First-principles data

DFT (PBEsol) predicts that Al4CuIr3 [#123] (lattice parameters set to Co3CuAl4 values) has a density of states within about 0.2 eV of the Fermi level of 0.191 states/eV per atom. PET-OMAD-S (machine-learned potential) predicts that MoSi [#129] (remark: without LO-TO splitting) has a top optical phonon of 363 cm-1.